r²SCAN run on amorphous InGaZnO4 of low density (5.24 g/cm³), In atom (bonded to 5 O at 2.05 to 2.38 Å), defect-free, quenched sample 8 (remark: such values missed their lab check, which had only other elements; a learned potential made the glass) finished: quadrupole coupling C_Q of ¹¹⁵In = 142 MHz, field-gradient asymmetry η = 0.35
rev-vdW-DF2//r2SCAN+rVV10 run on butanal adsorbed on hydroxylated monoclinic HfO2(-111), with 2.3 terminal OH and 2.3 bridging OH per nm², coverage 0.76 per nm², intact (remark: not checked against measurements; a bond of the surface opens) finished: adsorption energy (negative if bound) = -1.26 eV